Within transition-state theory on HSE06-D3(BJ)//r2SCAN+rVV10 with a CCSD(T) cluster correction, the reaction O-InMe2* + H → O-InMe* + CH4 (ligand's removal by a hydrogen atom; following O-H* + InMe3 → O-InMe2* + CH4; the grafted In is bonded to one O and one OH of the surface) on α-cristobalite SiO2(101) with 4.9 single silanols per nm² (1.63 nm² cell) (remark: not checked against measurements; a lower path may exist; an electron probably moves, or a bond changes, on adsorption; the surface has already gained unpaired spins; this method's largest rise lies between other states) is found to have a log10(k/s⁻¹) from the adsorbed state at 100 °C of 10.6, a log10(k/s⁻¹) from the adsorbed state at 200 °C of 11.0, a log10(k/s⁻¹) from the adsorbed state at 300 °C of 11.2 and a log10(k/s⁻¹) from the adsorbed state at 400 °C of 11.4.
The etch step (*N)2(*NH)SiF + HF(g) + H2O(g) → (*N)2SiF2···*NH2 + H2O(g) (HF adding across the Si-N back bond (to *NH), with H2O as the proton's relay; biaxially strained by -2%) on β-Si3N4(0001) surface with 6.0 NH2 groups and 6.0 NH groups per nm² (simulation cell of 1.44 nm²) was studied in transition-state theory on HSE06-D3(BJ)//r2SCAN+rVV10 with a ωB97M-V cluster correction (remark: r2SCAN+rVV10 missed its lab check on barriers; other bonds change too; the products lie above the transition state; this method's largest rise lies between other states), where its log10(k/s⁻¹) for barrier crossing from the adsorbed state at 25 °C equals -12.0, its log10(k/s⁻¹) for barrier crossing from the adsorbed state at 250 °C equals -1.6 and its log10(k/s⁻¹) for barrier crossing from the adsorbed state at 600 °C equals 3.9.